[TPSS] Au4Pb2As2PSb (space group Cm) (remark: doubtful: it includes the strain energy of another functional's geometry): formation energy = 0.12 eV atom⁻¹
[PBEsol] NiO (space group Fm-3m, no. 225) (remark: not the ground state): cell parameter a = 4.117 Å, volumetric mass density = 7.108 g/cc, avg. NN distance rNN = 2.059 Å, minimum atomic pair distance r_min = 2.059 Å [observed: a = 4.17 Å (rock salt), density 6.81 g/cm³]